Ga3AlTeSe3 in P3m1
functional: r²SCAN+D4
K$_{0}$: 28 GPa

Li$_{5}$AsO$_{5}$ in C2/m
functional: r²SCAN
modulus of rigidity (G): 80 GPa
Young's modulus of elasticity: 191 GPa

MgCuP (magnesium copper phosphide) in F$\bar{4}$3m
functional: r²SCAN
modulus of rigidity (G): 43 GPa
Young's modulus of elasticity: 111 GPa

Cu$_{5}$ZnPt$_{2}$O$_{8}$ (copper zinc platinum oxide) in Immm
functional: r²SCAN+U
mass density: 8.16 g/cc